DFT results

We ran r2SCAN+rVV10 on the etch step (*O)Si(OH)3 + H2O(g) → *OH + Si(OH)4(g) (H2O breaking the last Si-O back bond, with a neighbouring group of the surface as the proton's relay; once the site has reacted with 1 H2O) on geminal-silanol-terminated α-quartz SiO2(0001) (9.7 OH nm⁻²) (1.44 nm² surface cell) (remark: this method missed its lab check on barriers; a higher saddle may lie on the way) and found that its activation energy Ea with respect to the adsorbed reactant state is 1.70 eV, its energy of the transition state with respect to the infinitely separated reactants is 1.02 eV and its reverse barrier height measured from the adsorbed product state is 1.26 eV.